DFT results

r2SCAN run on Y2NiRu [Amm2] finished: avg. Bader charge (Y) = 1.53 e, avg. Bader charge (Ni) = -1.27 e, avg. Bader charge (Ru) = -1.79 e
r2SCAN run on V₅Cr₆Mn [Cmmm] finished: avg. Bader charge (V) = 0.46 e, avg. Bader charge (Cr) = -0.32 e, avg. Bader charge (Mn) = -0.37 e
r2SCAN run on K₂Ag₂PuS₄ [C2/m] finished: avg. Bader charge (K) = 0.83 e, avg. Bader charge (Ag) = 0.31 e, avg. Bader charge (Pu) = 1.93 e, avg. Bader charge (S) = -1.05 e
r2SCAN run on Ru₅CuGa₆ [Immm] finished: avg. Bader charge (Ru) = -0.63 e, avg. Bader charge (Cu) = -0.01 e, avg. Bader charge (Ga) = 0.53 e
r2SCAN run on KLaO₂ [R-3m] finished: avg. Bader charge (K) = 0.81 e, avg. Bader charge (La) = 2.04 e, avg. Bader charge (O) = -1.42 e
r2SCAN run on La₈PdAl₂ [C2/m] finished: avg. Bader charge (La) = 0.66 e, avg. Bader charge (Pd) = -1.98 e, avg. Bader charge (Al) = -1.65 e
r2SCAN run on PtInGe [C2/m] finished: avg. Bader charge (Pt) = -1.12 e, avg. Bader charge (In) = 0.69 e, avg. Bader charge (Ge) = 0.43 e
r2SCAN run on Ti₆Sn₂C [P-3m1] finished: avg. Bader charge (Ti) = 0.92 e, avg. Bader charge (Sn) = -1.67 e, avg. Bader charge (C) = -2.16 e
r2SCAN run on beta-WP₂ finished: avg. Bader charge (W) = 1.02 e, avg. Bader charge (P) = -0.51 e
r2SCAN run on Pd₄PtAg [Fddd] finished: avg. Bader charge (Pd) = 0.01 e, avg. Bader charge (Pt) = -0.24 e, avg. Bader charge (Ag) = 0.19 e
r2SCAN+rVV10 run on PbYInCl6 [P-31c] finished: avg. Bader charge (Pb) = 1.35 e, avg. Bader charge (Y) = 2.17 e, avg. Bader charge (In) = 0.85 e, avg. Bader charge (Cl) = -0.73 e
r2SCAN run on Ti₂CrCu [P4/mmm] finished: avg. Bader charge (Ti) = 1.08 e, avg. Bader charge (Cr) = -0.96 e, avg. Bader charge (Cu) = -1.21 e
r2SCAN run on LaPdCuGe₂ [I-4m2] finished: avg. Bader charge (La) = 1.57 e, avg. Bader charge (Pd) = -0.68 e, avg. Bader charge (Cu) = -0.10 e, avg. Bader charge (Ge) = -0.40 e
r2SCAN run on NaPdUS₃ [Cmcm] finished: avg. Bader charge (Na) = 0.89 e, avg. Bader charge (Pd) = -0.02 e, avg. Bader charge (U) = 2.08 e, avg. Bader charge (S) = -0.98 e
r2SCAN run on CrMn5Ru2 [C2] finished: avg. Bader charge (Cr) = 0.44 e, avg. Bader charge (Mn) = 0.34 e, avg. Bader charge (Ru) = -1.06 e
r2SCAN run on MnPd3Al2 [P4/mmm] finished: avg. Bader charge (Mn) = 0.80 e, avg. Bader charge (Pd) = -1.52 e, avg. Bader charge (Al) = 1.87 e